Calculated properties

At the r²SCAN+rVV10 level, the etch step (*Si)2(*SiCl)SiCl + Cl(g) → (*Si)(*SiCl)SiCl2 + *Si• (Cl• breaking the Si-Si back bond) on Si(100)-(2×1), with one Cl on each dimer atom (1.18 nm² cell) (remark: its electronic state is in doubt; other bonds change too) shows a bond length of the newly formed Si–Cl bond in the product state of 2.08 angstrom.